DFT results

When Hf₂RuRh [Pmma] is calculated with DFT (r2SCAN), the orbital-resolved DOS at EF for Hf 5d (eV⁻¹ per Hf atom) is 0.59, the orbital-resolved DOS at EF for Ru 4d (eV⁻¹ per Ru atom) is 0.47 and the orbital-resolved DOS at EF for Rh 4d (eV⁻¹ per Rh atom) is 0.80.
We ran DFT (r2SCAN) on Ca₂Y₃Pt₄ [P2₁/c] and found that its orbital-resolved DOS at EF for Ca 3d (eV⁻¹ per Ca atom) is 0.25, its orbital-resolved DOS at EF for Y 4d (eV⁻¹ per Y atom) is 0.73 and its orbital-resolved DOS at EF for Pt 5d (eV⁻¹ per Pt atom) is 0.12.
When Y₅Cu₃ [P1̄] is calculated with DFT (r2SCAN), the orbital-resolved DOS at EF for Y 4d (eV⁻¹ per Y atom) is 1.19 and the orbital-resolved DOS at EF for Cu 3d (eV⁻¹ per Cu atom) is 0.082.
When MgPdGa [Pnma] is calculated with DFT (r2SCAN), the orbital-resolved DOS at EF for Pd 4d (eV⁻¹ per Pd atom) is 0.15, the orbital-resolved DOS at EF for Ga 4s (eV⁻¹ per Ga atom) is 0.064 and the orbital-resolved DOS at EF for Ga 4p (eV⁻¹ per Ga atom) is 0.44.